{"formula": "gas-phase dissociative ionization e⁻ + nPrOH → CH3CH2CH2O⁺ (rearranged) + H + 2 e⁻", "case": "parent molecule: 1-propanol", "xc": "CCSD(T)//ωB97X-D3(BJ)", "thermochemical threshold at 0 K [eV]": 10.57}
{"formula": "the gas-phase dissociative electron attachment e⁻ + Si(NiPr2) → Si + NiPr2⁻", "xc": "r²SCAN-D4//ωB97X-D3(BJ)", "remark": "not checked against measurements", "thermochemical threshold at 0 K [eV]": 3.08}
{"formula": "H⁻ production by DEA to gas-phase YH2(NH2) with YH(NH2) as the neutral fragment", "xc": "B2GP-PLYP-D3(BJ)//ωB97X-D3(BJ)", "remark": "not checked against measurements", "thermochemical threshold at 0 K [eV]": 2.45}
{"formula": "dissociative electron attachment to gas-phase C2F5CH2OH forming OH⁻ and CF3CF2CH2", "case": "parent molecule: 2,2,3,3,3-pentafluoro-1-propanol", "xc": "ωB97M-V//ωB97X-D3(BJ)", "remark": "not checked against measurements", "thermochemical threshold at 0 K [eV]": 2.29}
{"formula": "gas-phase ion-pair formation e⁻ + Mo(NtBu)F2 → Mo(NtBu)F⁺ + F⁻ + e⁻", "xc": "B2GP-PLYP-D3(BJ)//ωB97X-D3(BJ)", "remark": "not checked against measurements; spin-contaminated", "thermochemical threshold at 0 K [eV]": 9.47}
{"formula": "the gas-phase dissociative ionization e⁻ + Ir(thd)(CO)2 → Ir(CO)2⁺ + thd + 2 e⁻", "case": "thd: 2,2,6,6-tetramethyl-3,5-heptanedionato", "xc": "PBE0-D3(BJ)//ωB97X-D3(BJ)", "remark": "not checked against measurements; a ground state's spin is unsure", "thermochemical threshold at 0 K [eV]": 13.10}
{"formula": "the gas-phase dissociative ionization e⁻ + CoS → Co + S⁺ + 2 e⁻", "xc": "B2GP-PLYP-D3(BJ)//ωB97X-D3(BJ)", "remark": "not checked against measurements; the double hybrid and the other functionals disagree", "thermochemical threshold at 0 K [eV]": 13.35}
{"formula": "the gas-phase dissociative ionization e⁻ + RuF(NH2) → RuF⁺ + NH2 + 2 e⁻", "xc": "PBE0-D3(BJ)//ωB97X-D3(BJ)", "remark": "not checked against measurements", "thermochemical threshold at 0 K [eV]": 11.58}
{"formula": "the gas-phase dissociative electron attachment e⁻ + BMeBr2 → BBr2 + CH3⁻", "xc": "r²SCAN-D4//ωB97X-D3(BJ)", "remark": "not checked against measurements", "thermochemical threshold at 0 K [eV]": 4.25}
{"formula": "the gas-phase dissociative ionization e⁻ + n-C3F7OCF=CF2 → CF2OCFCF2 + C2F5⁺ + 2 e⁻", "case": "parent molecule: perfluoro(propyl vinyl ether)", "xc": "PBE0-D3(BJ)//ωB97X-D3(BJ)", "thermochemical threshold at 0 K [eV]": 12.89}
{"formula": "gas-phase dissociative ionization e⁻ + MgCp(NHMe) → Mg(NHMe) + Cp⁺ + 2 e⁻", "xc": "B2GP-PLYP-D3(BJ)//ωB97X-D3(BJ)", "remark": "not checked against measurements", "thermochemical threshold at 0 K [eV]": 11.75}
{"formula": "gas-phase ion-pair formation e⁻ + ZrCp2Cl2 → ZrCpCl2⁺ + Cp⁻ + e⁻", "xc": "r²SCAN-D4//ωB97X-D3(BJ)", "remark": "not checked against measurements", "thermochemical threshold at 0 K [eV]": 8.74}